DFT results

## CaB6 [Pm-3m], (110) surface, 8.8 Å film
r²SCAN results
surface energy per unit area: 3.1 J m-2

## Lu2O3S3Y2 [Pm]
MACE-MPA-0 (machine-learned potential) results
atomic volume: 19 Å³/atom

## CdHgS3Zn [P3m1], Zn-site In (In_Zn), biaxially strained by +2% in the ordered crystal's own (0001) plane, 1 out of 4
PET-OMat-S (machine-learned potential) results
substitution energy: 0.5 eV

## ordered Sb2Se1.5S1.5 [P2/m]
PBE+D3 results
remark: doubtful: it includes the strain energy of another functional's geometry
ΔHf: -0.4 eV atom⁻¹

## ordered Sn0.75Ge0.25S1.25Se0.75, nanosheet
rSCAN results
remark: doubtful: it includes the strain energy of another functional's geometry
ΔE_mix vs. isostructural 2D Sn4S5Se3 and 2D Ge4S5Se3: 10.89 meV/atom

## orthorhombic GeS [Pnma], nanosheet, number of layers: 4
rev-vdW-DF2 results
remark: doubtful
harmonic average of the effective mass of holes over crystal directions: 2.248 m_0

## FeSe, nanosheet
WC results
E_vac − EF: 4.4 eV

## S4TaZr [P2/m], nanosheet, number of layers: 2
LDA results
density of electronic states g(E) within roughly 0.2 eV on either side of the Fermi level: 0.354 states/eV per atom